First-principles data

At the PBEsol level, PdWS2Se2 (P2/m) shows a density of states within about 0.2 eV of the Fermi level of 0.582 states/eV per atom.
According to PBEsol, K2TaBiO6 (Amm2) (remark: doubtful) has a density of states within about 0.2 eV of the Fermi level of 0.145 states/eV per atom.